{"formula": "(101)-oriented α-cristobalite SiO2 with single ≡Si–OH groups at a surface concentration of 4.9 nm⁻²", "case": "reaction O-H* + Mo(PhEt)2 → O-Mo(PhEt)(PhEt·H)* (Mo(PhEt)2 = bis(ethylbenzene)molybdenum), 1.63 nm² slab cell, gas phase at 10 Pa", "xc": "transition-state theory on r²SCAN+rVV10", "remark": "this method missed its lab check on sticking probabilities; a lower path may exist; the product can fall back, so it assumes a further step that takes 1 s", "log10 of the net rate per site in s⁻¹ at 150 °C, for this reaction in the absence of competing ones": -8.8, "log10 of the net rate per site in s⁻¹ at 250 °C, for this reaction in the absence of competing ones": -10.1, "log10 of the net rate per site in s⁻¹ at 350 °C, for this reaction in the absence of competing ones": -11.0, "log10 of the net rate per site in s⁻¹ at 450 °C, for this reaction in the absence of competing ones": -11.6}
{"formula": "bare tungsten(110)", "case": "reaction HfCp(NMe2)3 → Hf(C5H5)(NMe2)2* + NMe2* (HfCp(NMe2)3 = (cyclopentadienyl)tris(dimethylamido)hafnium) at a full inhibitor layer of butyltrihydroxysilane (bound by Si(nBu)(OH)3 → SiC4H11O3* + ½ H2; 5.4 per nm²), 1.48 nm² slab cell, gas phase at 10 Pa", "xc": "transition-state theory on optB88-vdW//r²SCAN+rVV10", "remark": "not checked against measurements; a surface atom is drawn up, over an unknown barrier; from a constrained structure, not a true saddle; the final products' energy is unknown; with estimated vibrations", "log10 of the net rate per site in s⁻¹ at 150 °C, for this reaction in the absence of competing ones": -122.2, "log10 of the net rate per site in s⁻¹ at 250 °C, for this reaction in the absence of competing ones": -100.2, "log10 of the net rate per site in s⁻¹ at 350 °C, for this reaction in the absence of competing ones": -85.3}
{"formula": "bare TiN(100)", "case": "reaction [CH3S]* + Mo(CO)6 → [CH3S]Mo(CO)5* + CO at a full inhibitor layer of methanethiol (bound by MeSH → CH3S* + ½ H2; 6.2 per nm²), less one molecule per cell,, 1.78 nm² cell, gas at 10 Pa", "xc": "transition-state theory on r²SCAN+rVV10", "remark": "not checked against measurements; with estimated vibrations", "log10 of the net rate per site in s⁻¹ at 150 °C, for this reaction in the absence of competing ones": -14.9, "log10 of the net rate per site in s⁻¹ at 250 °C, for this reaction in the absence of competing ones": -12.4, "log10 of the net rate per site in s⁻¹ at 350 °C, for this reaction in the absence of competing ones": -10.7}
{"formula": "amorphous HfO2 with 6.7 OH per nm²", "case": "reaction O-[C5H10F3Si]* + Hf(NMe2)4 → O-Hf(NMe2)3* + [C5H10F3Si]NMe2 (Hf(NMe2)4 = tetrakis(dimethylamido)hafnium) at a full inhibitor layer of (dimethylamino)dimethyl(3,3,3-trifluoropropyl)silane (bound by SiMe2(C2H4CF3)(NMe2) + H* → SiC5H10F3* + C2H7N; 1.7 per nm²), 1.19 nm² cell, gas at 10 Pa", "xc": "transition-state theory on HSE06-D3(BJ)//r²SCAN+rVV10", "remark": "not checked against measurements; an unconfirmed saddle; one patch of a glass that a learned potential made; other bonds change too; with estimated vibrations", "log10 of the net rate per site in s⁻¹ at 150 °C, for this reaction in the absence of competing ones": -16.7, "log10 of the net rate per site in s⁻¹ at 250 °C, for this reaction in the absence of competing ones": -15.1, "log10 of the net rate per site in s⁻¹ at 350 °C, for this reaction in the absence of competing ones": -14.0}
{"formula": "bare copper(111)", "case": "reaction Ir(MeCp)(chd) → Ir(MeCp)* + chd* (Ir(MeCp)(chd) = (1,3-cyclohexadiene)(methylcyclopentadienyl)iridium), 0.88 nm² slab cell, gas phase at 10 Pa", "xc": "transition-state theory on rev-vdW-DF2//r²SCAN+rVV10", "remark": "this method missed its lab check on sticking probabilities; a by-product's leaving isn't counted; the product can fall back, so it assumes a further step that takes 1 s; with estimated vibrations", "log10 of the net rate per site in s⁻¹ at 150 °C, for this reaction in the absence of competing ones": -4.6, "log10 of the net rate per site in s⁻¹ at 250 °C, for this reaction in the absence of competing ones": -4.9, "log10 of the net rate per site in s⁻¹ at 350 °C, for this reaction in the absence of competing ones": -6.0, "log10 of the net rate per site in s⁻¹ at 450 °C, for this reaction in the absence of competing ones": -6.7}
{"formula": "bare ruthenium(0001)", "case": "reaction Hf(MeCp)2Me2 → Hf(MeCp)Me2* + MeCp* (Hf(MeCp)2Me2 = dimethylbis(methylcyclopentadienyl)hafnium) at a full inhibitor layer of butanethiol (bound by BuSH → C4H9S* + ½ H2; 5.7 per nm²), 1.57 nm² slab cell, gas phase at 10 Pa", "xc": "transition-state theory on rev-vdW-DF2//r²SCAN+rVV10", "remark": "not checked against measurements; a surface atom is drawn up, over an unknown barrier; from a constrained structure, not a true saddle; the final products' energy is unknown; the top may be a constrained point on the way into the layer; with estimated vibrations", "log10 of the net rate per site in s⁻¹ at 150 °C, for this reaction in the absence of competing ones": -81.0, "log10 of the net rate per site in s⁻¹ at 250 °C, for this reaction in the absence of competing ones": -66.1, "log10 of the net rate per site in s⁻¹ at 350 °C, for this reaction in the absence of competing ones": -56.0}
{"formula": "amorphous Al2O3 with 7.2 OH/nm²", "case": "reaction O-H* + RuO4 → O-RuO3(OH)*, 1.11 nm² slab cell, gas phase at 10 Pa", "xc": "transition-state theory on r²SCAN+rVV10", "remark": "this method missed its lab check on sticking probabilities; includes a surface proton's move; one patch of a glass that a learned potential made; the product can fall back, so it assumes a further step that takes 1 s; the slab has a lower form", "log10 of the net rate per site in s⁻¹ at 150 °C, for this reaction in the absence of competing ones": -10.2, "log10 of the net rate per site in s⁻¹ at 250 °C, for this reaction in the absence of competing ones": -10.9, "log10 of the net rate per site in s⁻¹ at 350 °C, for this reaction in the absence of competing ones": -11.3, "log10 of the net rate per site in s⁻¹ at 450 °C, for this reaction in the absence of competing ones": -11.6}
{"formula": "bare Pt(111)", "case": "reaction HfCp(NMe2)3 → Hf(NMe2)3* + C5H5* (HfCp(NMe2)3 = (cyclopentadienyl)tris(dimethylamido)hafnium), 1.07 nm² cell, gas at 10 Pa", "xc": "transition-state theory on rev-vdW-DF2//r²SCAN+rVV10", "remark": "this method missed its lab check on sticking probabilities; a lower path may exist; crowded by its periodic images; its electronic state is in doubt; with estimated vibrations", "log10 of the net rate per site in s⁻¹ at 150 °C, for this reaction in the absence of competing ones": 0.6, "log10 of the net rate per site in s⁻¹ at 250 °C, for this reaction in the absence of competing ones": 3.1, "log10 of the net rate per site in s⁻¹ at 350 °C, for this reaction in the absence of competing ones": 4.0, "log10 of the net rate per site in s⁻¹ at 450 °C, for this reaction in the absence of competing ones": 3.8}
{"formula": "hydroxylated (-111) surface of monoclinic ZrO2, with 4.5 bridging OH groups per nm²", "case": "reaction C2H5O* + H2 → EtOH + H* at a full inhibitor layer of ethanol (bound by EtOH + OH* → C2H5O* + H2O; 4.5 per nm²), 1.33 nm² slab cell, gas phase at 10 Pa", "xc": "transition-state theory on ωB97M-V//r²SCAN+rVV10", "remark": "r2SCAN+rVV10 missed its lab check on layers' densities and losses", "log10 of the net rate per site in s⁻¹ at 150 °C, for this reaction in the absence of competing ones": -17.9, "log10 of the net rate per site in s⁻¹ at 250 °C, for this reaction in the absence of competing ones": -13.1, "log10 of the net rate per site in s⁻¹ at 350 °C, for this reaction in the absence of competing ones": -10.0, "log10 of the net rate per site in s⁻¹ at 450 °C, for this reaction in the absence of competing ones": -7.9}
{"formula": "amorphous MoO3 with an OH density of 4.1 nm⁻², as a model of native Mo oxide", "case": "reaction C6H11O* + H2 → C6H12O + H* at a full inhibitor layer of 3-hexyne (bound by hexyne + H* → C6H11*; 2.7 per nm²), 1.46 nm² slab cell, gas phase at 10 Pa", "xc": "transition-state theory on HSE06-D3(BJ)//r²SCAN+rVV10", "remark": "r2SCAN+rVV10 missed its lab check on layers' densities and losses; one patch of a glass that a learned potential made; the loss may only thin the layer; with estimated vibrations", "log10 of the net rate per site in s⁻¹ at 150 °C, for this reaction in the absence of competing ones": -24.2, "log10 of the net rate per site in s⁻¹ at 250 °C, for this reaction in the absence of competing ones": -18.9, "log10 of the net rate per site in s⁻¹ at 350 °C, for this reaction in the absence of competing ones": -15.3, "log10 of the net rate per site in s⁻¹ at 450 °C, for this reaction in the absence of competing ones": -12.7}